DFT results

At the r2SCAN meta-GGA level, an O atom (bonded to 1 In, 1 Ga and 2 Zn; 3.32 Å from the defect) at an O vacancy (charge +2; the missing O was bonded to 1 In, 1 Ga and 1 Zn; nearest metals Ga at 2.3 Å, In at 2.5 Å, Zn at 2.7 Å, Ga at 2.7 Å and Ga at 3.2 Å) in amorphous InGaZnO4 (remark: not checked against measurements; a learned potential made the glass; without the cell's charged background, about 0.2 eV higher per unit of positive charge; with the core hole its sign may differ) shows an O 1s BE shift (initial state only) vs. mean O BE of the defect-free film of 0.08 eV and an initial-state oxygen 1s core-electron binding energy minus that of the same atom without the defect of 0.13 eV.